La<sub>2</sub>ScAlO<sub>6</sub> [R-3] / PBE / total (electronic + ionic) dielectric constant 38.4
Al2PAs [Pmn21] / PBEsol (remark: doubtful) / total (electronic + ionic) dielectric constant 11.1